RPBE//rev-vdW-DF2 predicts that the reaction SiF3CH3* → CH3* + SiF3* on Si-terminated TaSi2(10-12) (remark: not checked against measurements) has a reaction energy (each species adsorbed separately) of 0.15 eV.